DFT results

| Formula | Space group | Method | Reflectivity at 450 nm [%] | Reflectivity at 550 nm [%] | Reflectivity at 633 nm [%] | Reflectivity at 650 nm [%] |
|---|---|---|---|---|---|---|
| Ta4AuC3 | #194 | r²SCAN | 55 | 56 | 55 | 56 |